r²SCAN+SOC gives tetragonal Pd3Cu (I4/mmm) an average DOS within approximately ±0.2 eV of the Fermi level of 1.274 states/eV per atom and a mean carrier speed at the Fermi energy of 2.454 10⁵ m/s. optB88-vdW gives trigonal Sn4HfS4Se6 (P3m1) a computed smallest direct gap of 0.956 eV. r2SCAN meta-GGA gives tetragonal Sc2ZrIn (P4/mmm) (under biaxial strain of +1% in the (001) plane) a lattice parameter a of 3.377 Å, a c of 8.161 Å, a crystal density of 5.282 g/cm³, an average nearest-neighbor distance ⟨d_NN⟩ of 3.120 Å, a shortest center-to-vertex distance in the Sc coordination polyhedron of 3.099 Å and a distance from Sc to its farthest first-shell neighbor of 3.377 Å. rMS-RPBEl predicts that Ga4AlSb5 (R3m) (remark: doubtful: the gap is so narrow that the bands may be inverted) has a CBM effective mass of 0.02 m₀. DFT (PBEsol) gives AlPO2S2 (P1) a formation enthalpy of -1.56 eV/atom. DFT (PBEsol) gives Sc2SiS (R-3m) a formation enthalpy of -1.35 eV/atom. MACE-MPA-0 (machine-learned potential) predicts that trigonal ordered BeHg0.5Zn1.5Te3 (P3m1) has a volume per atom of 28.5 A^3/atom. HSE06+D3(BJ) predicts that tetragonal Ti2NbTe2 (I4/mmm) (remark: without LO-TO splitting) has a highest optical phonon frequency at Γ of 281 cm-1.